At the rev-vdW-DF2 level, the reaction AlH(Me-amd)* → Al(Me-amd)* + H* on Ru(0001) (Me-amd: N,N'-dimethylacetamidinate) (remark: this method puts whole depositions too far uphill) shows a reaction energy at infinite separation of the adsorbed species of -0.15 eV. According to r2SCAN+rVV10//rev-vdW-DF2, CHCCH(a) → CHC(a) + CH(a) on the molybdenum (110) surface (remark: not checked against measurements) has a reaction energy at infinite separation of the adsorbed species of -0.92 eV. According to RPBE//r2SCAN+rVV10, the reaction O-H* + O-Si(OEt)3* → (O)2Si(OEt)2* + EtOH (later ligand exchange; following O-H* + Si(OEt)4 → O-Si(OEt)3* + EtOH; the grafted Si is bonded to one O of the surface) on amorphous SiO2 with 4.1 OH/nm² (1.45 nm² cell) (remark: not checked against measurements; one patch of a glass that a learned potential made) has a reaction energy including product desorption of 0.66 eV, a best-site reaction energy, products separated of 0.18 eV, a ΔE_r to the adsorbed product state, prior to desorption of 0.79 eV and a desorption energy of the gaseous product of -0.13 eV.